First-principles data

amorphous InGaZnO4 of low density (5.24 g/cm³), O atom (bonded to 2 In and 1 Zn at 1.99 to 2.09 Å), defect-free, quenched sample 7 by LAK on r²SCAN geometries (remark: such values missed their lab check; a learned potential made the glass) => electric quadrupole coupling constant C_Q of the O-17 nucleus 4.76 MHz